HSE gives marcasite FeS2 [Pnnm] a computed least direct gap of 2.92 eV.

HSE predicts that LiHC2O2 [P2_1/c, monoclinic] has a computed least direct gap of 4.81 eV.